Task: estimate the DFT (PBEsol) result for Hf3V3Al6C10 [P-3m1] (-1.5% biaxial strain in the (0001) plane).
Answer: a 3.206 angstrom, c-axis length 26.15 angstrom, density 6.923 g cm⁻³, mean NN distance 2.043 angstrom, shortest center-to-vertex distance in the Hf coordination polyhedron 2.242 angstrom and longest Hf bond length in the first coordination shell 2.385 angstrom

Task: estimate the DFT (PBEsol) result for Cs2LiBiI6 [#123].
Answer: a 6.047 angstrom, c-axis length 12.09 angstrom, density 4.669 g cm⁻³ and mean NN distance 3.185 angstrom

Q: What does PBE+U give for Sr4FeWO8 [#65]?
A: The a is 5.720 angstrom, the cell length b is 12.66 angstrom and the c-axis length is 5.738 angstrom.

Task: estimate the rev-vdW-DF2 result for PbSiPAs [R3m].
Answer: a 3.435 angstrom, c-axis length 27.57 angstrom, density 6.034 g cm⁻³, mean NN distance 2.445 angstrom, shortest center-to-vertex distance in the P coordination polyhedron 2.260 angstrom and longest P bond length in the first coordination shell 2.260 angstrom

Task: estimate the DFT (PBEsol) result for Na3Cl2Br [P-6m2] (-1.5% biaxial strain in the (0001) plane).
Answer: a 3.885 angstrom, c-axis length 10.58 angstrom, density 2.640 g cm⁻³, mean NN distance 2.829 angstrom, shortest center-to-vertex distance in the Cl coordination polyhedron 2.804 angstrom and longest Cl bond length in the first coordination shell 2.854 angstrom

Task: estimate the DFT (PBE) result for ordered Sn0.25Ge0.25Si0.5O2 [#1] (biaxially strained by +0.5% in the (001) plane).
Answer: a 5.172 angstrom, cell length b 5.183 angstrom, c-axis length 7.405 angstrom, density 3.141 g cm⁻³, mean NN distance 1.691 angstrom and shortest center-to-vertex distance in the Sn coordination polyhedron 1.955 angstrom

Task: estimate the DFT (PBE) result for MnRuIrSn7 [#42].
Answer: a 9.530 angstrom, cell length b 13.37 angstrom and c-axis length 13.41 angstrom

Q: What does PBE+D3(BJ) give for ordered W0.75Mo0.25S2 [#187] (at 3 GPa)?
A: The a is 3.128 angstrom, the c-axis length is 23.50 angstrom, the density is 7.539 g cm⁻³, the mean NN distance is 2.396 angstrom, the shortest center-to-vertex distance in the S coordination polyhedron is 2.390 angstrom and the longest S bond length in the first coordination shell is 2.398 angstrom.

Q: What does DFT (PBEsol) give for Zr2NO [#166]?
A: The a is 3.217 angstrom, the c-axis length is 15.84 angstrom, the density is 7.455 g cm⁻³, the mean NN distance is 2.253 angstrom, the shortest center-to-vertex distance in the O coordination polyhedron is 2.333 angstrom and the longest O bond length in the first coordination shell is 2.333 angstrom.

Q: What does DFT (PBE) give for Ti3SeS2 [#187] (uniaxial strain ε = +1% along [0001])?
A: The a is 3.307 angstrom, the c-axis length is 9.947 angstrom, the density is 5.052 g cm⁻³, the mean NN distance is 2.510 angstrom, the shortest center-to-vertex distance in the S coordination polyhedron is 2.490 angstrom and the longest S bond length in the first coordination shell is 2.501 angstrom.

Task: estimate the DFT (PBE) result for PbCdS2 [R3m] (at 6 GPa).
Answer: a 4.032 angstrom, c-axis length 46.03 angstrom, density 5.899 g cm⁻³, mean NN distance 2.577 angstrom, shortest center-to-vertex distance in the Pb coordination polyhedron 2.723 angstrom and longest Pb bond length in the first coordination shell 2.903 angstrom

Q: What does DFT (PBE) give for Cd2HgZn2S5 [Cm]?
A: The a is 13.41 angstrom, the cell length b is 4.037 angstrom, the c-axis length is 9.970 angstrom, the density is 5.038 g cm⁻³, the mean NN distance is 2.442 angstrom and the lattice parameter β (conventional cell) is 119.0 °.